| compound | space group | case | functional | remark | result |
|---|---|---|---|---|---|
| isolated In adatom on single-layer MoSe$_{2}$ | - | adsorption only, no surface reaction | HSE06+D3(BJ)//r²SCAN+rVV10 | the same calculation in r2SCAN+rVV10 missed its lab check | adsorption energy relative to the isolated gas-phase atom (positive = exothermic) 1.52 eV |
| a-InGaZnO$_{4}$ with 6.9 surface OH sites per nm² | - | band of the O-H stretch of weakly hydrogen-bonded OH bonded to Ga (one mode per cell) at the reacting site before the step O-H* + TiCl4 → O-TiCl3* + HCl, cell covering 1.2 square nanometres | PBEsol | not checked against measurements; one small patch, and a learned potential made the glass | I$_{IR}$ per cell (E ⊥ surface) 0.0 km/mol |
| Ti2Ni-type PdMg$_{2}$ | - | r2SCAN-relaxed structure | LAK + Boltzmann transport with a constant mean free path | not checked against measurements | Δρ$_{⊥}$/ρ$_{0}$ (orbital, averaged over three axes, Bλ = 100 T·nm) 11 %; Δρ$_{⊥}$/ρ$_{0}$ (orbital, averaged over three axes, Bλ = 1000 T·nm) 170 %; ordinary (orbital) longitudinal magnetoresistance averaged over three axes at a field–mean-free-path product of 100 T nm 5.4 %; ordinary (orbital) longitudinal magnetoresistance averaged over three axes at a field–mean-free-path product of 1000 T nm 51 % |
| HfO2 | Pca21 | Mg on Hf's site next to a vacancy of O, charge -1, spin 1/2, on the O site with 3 Hf at a mean 2.10 Å, about C1 symmetry, nucleus: Hf with 7 O at 2.04 to 2.27 Å, 3.52 Å from the atom with the most spin | HSE06 | hardly checked against measurements for such a metal; the electron may be partly the host's own; the orbital term is left out, and may be large; the isotropic part lacks core polarization | A$_{iso}$(¹⁷⁷Hf) 22.1 MHz; axial part (A∥ − A$_{iso}$)/2 of the ¹⁷⁷Hf hyperfine tensor 0.58 MHz |
| unmodified aluminum (111) | - | ordered monolayer of the carboxylic acid C13H10O2 (R-COOH → RCOO* + ½ H2, R = biphenyl-4-yl), 4.15 × 10¹⁴ molecules/cm², 2 per cell | rev-vdW-DF2 | this kind of calculation missed its lab check | adlayer thickness from the outermost atom of the uncoated surface to that of the adsorbates, disregarding hydrogen 11.1 Å |
| bixbyite In$_{2}$O$_{3}$ | - | pair made of an interstitial hydrogen atom and the oxygen self-interstitial (H$_\text{i}$–O$_\text{i}$), spin magnetic moments of 1 and 0 μB in charge states +2 and +1, respectively, metastable in charge state +2 | HSE06 | the pair isn't bound at some charges; such values missed their lab check | effective vibrational energy ħΩ of the charge +2 state along the +2/+1 configuration coordinate 31 meV; structural relaxation energy of the q = +1 state from the atomic positions of the q = +2 state 1.61 eV; Huang–Rhys factor on the q = +1 potential energy surface, starting from the q = +2 structure 37; effective vibrational energy ħΩ of the charge +1 state along the +2/+1 configuration coordinate 41 meV; PL band width W(0 K) for electron capture by the +2 state 0.54 eV |
| α-Al$_{2}$O$_{3}$ | R$\bar{3}$c, no. 167 | pair made of calcium at the aluminum position and calcium at the aluminum position (Ca$_\text{Al}$–Ca$_\text{Al}$), charge -1, spin 1/2, about C1 symmetry, nucleus: O with 3 Al at 1.85 to 1.96 Å and 1 Ca at 2.40 Å, 2.2 Å from the atom with the most spin | HSE06 | - | integrated p spin density inside the atomic PAW sphere 0.364 electrons |
| non-crystalline Ga-Zn oxide of metal composition Ga:Zn = 5:1 | - | O atom (bonded to 3 Ga at 1.83 to 2.08 Å), pristine structure from quench run 7 | r²SCAN | such values missed their lab check; a learned potential made the glass | ¹⁷O C_Q 5.69 MHz; EFG asymmetry parameter η 0.56 |
| BN | F$\bar{4}$3m, no. 216 | pair made of carbon at the boron position and magnesium at the boron position (C$_\text{B}$–Mg$_\text{B}$), charge -1, spin 1/2, about C1 symmetry, nucleus: N with 1 C at 1.40 Å, 2 B at 1.50 to 1.54 Å and 1 Mg at 1.84 Å, 1.4 Å from the atom with the most spin | HSE06 | this charge is never the stable one | smallest-magnitude principal value of the ¹⁴N hyperfine tensor -4.91 MHz; ¹⁴N HFC principal value A$_{ii}$ (second largest in magnitude) -8.35 MHz; ¹⁴N hyperfine A-tensor eigenvalue with the largest absolute value -8.60 MHz; part of the ¹⁴N hyperfine constant a$_{iso}$ due to core-electron spin polarization 0.17 MHz |
| a free-standing (-111) film of 6 cation layers cut from monoclinic (P21/c) ZrO2 | - | with 2 H2O taken up on each face, doped with 1 Ge for Zr per 44 Å² cell, dopants in the middle layers | r²SCAN+rVV10 | not checked against measurements | mean Δ bond vector, doped vs undoped, cation layer 1 from the surface, symmetrized over both faces 0.04 Å; mean Δ bond vector, doped vs undoped, cation layer 2 from the surface, symmetrized over both faces 0.08 Å; mean Δ bond vector, doped vs undoped, cation layer 3 from the surface, symmetrized over both faces 0.18 Å |
| zinc-blende AlAs | F-43m | Ge migration by the vacancy mechanism, path: the lowest for long-range travel, on Al's site, paired with a vacancy of Al, charge -2 | DD-r²SCAN | not checked against measurements | activation energy for migration 2.24 eV; migration volume (positive if pressure raises the barrier) -0.2 Å3; dE_m/dε for in-plane biaxial strain, (001) plane (ε > 0 in tension, min. over orientations) -48 meV/%; highest slope of migration energy vs. tensile biaxial strain in the (001) plane among hop orientations 99 meV/%; lower limit over orientations of the slope of hopping barrier versus tensile strain, uniaxial loading along [110] -33 meV/%; maximum strain derivative of the migration barrier over orientations, uniaxial stress along [110] (tensile strain positive) 56 meV/% |
| single Co adatom at a close-packed step on vicinal Pd(100) | - | - | PBEsol | the same calculation in r2SCAN+rVV10 missed its lab check on metal adatoms | E$_{ads}$(step foot) relative to the gas-phase atom (negative = exothermic) -5.116 eV |
| Rh(acac)3(ads) → Rh(CH$_{3}$C(O)CHC(CH$_{2}$)O)(acac)2(ads) + H(ads) on acac-precovered Rh(211) (1.1 acac/nm²) | - | 1.78 nm² cell, acac: acetylacetonate | rev-vdW-DF2 | the barrier may be too high, as the path starts above the reactants' lowest state | d(C–H) at the transition state for the bond being cleaved 1.44 Å; TS imaginary mode frequency with a frozen slab (absolute value) 657 cm-1; net Bader charge of the adsorbate at the transition state -0.46 e; zero-point energy correction to the forward activation energy -0.17 eV |
| amorphous 2:3:1 indium-gallium-zinc oxide | - | O atom (bonded to 2 Ga and 1 Zn; to 3 Ga and 1 Zn without the defect; 2.84 Å from the defect) at interstitial H (charge -1; as a hydroxyl; nearest metals Ga at 2.3 Å, Zn at 2.5 Å, Zn at 2.8 Å, Ga at 2.9 Å and In at 2.9 Å) | r²SCAN | not checked against measurements; a learned potential made the glass; it may ionize in a larger cell; metals trap two of the electrons, and in HSE06 such forms are almost never as stable as charge +1; without the cell's charged background, about 0.2 eV higher per unit of positive charge; with the core hole its sign may differ | initial-state O 1s binding energy relative to the average for oxygen in the defect-free film 0.36 eV; ΔE$_{B}$(O 1s, initial state) with respect to the same site in the defect-free cell -0.34 eV |
| bare rutile SnO2(110) | - | ordered monolayer of the phosphonic acid C6H7O3P (R-PO(OH)2 → RPO3H* + H*, R = phenyl, H* on a surface anion), 2.33 molecules per nm², 1 per cell | r²SCAN+rVV10 on rev-vdW-DF2 geometries | this kind of calculation missed its lab check; sensitive to the slab's thickness; such changes were mostly too negative; protons moved, so the layer isn't quite the equation's product | surface-dipole contribution to the work function change on coating (vacuum-level step, no band bending) -1.44 eV |
| non-crystalline Ga-Zn oxide of metal composition Ga:Zn = 1:2 | - | Ga atom (bonded to 5 O at 1.81 to 2.21 Å), pristine structure from quench run 7 | r²SCAN | such values missed their lab check; a learned potential made the glass | ⁷¹Ga NMR quadrupolar coupling parameter C_Q 24.1 MHz; EFG asymmetry parameter η 0.22 |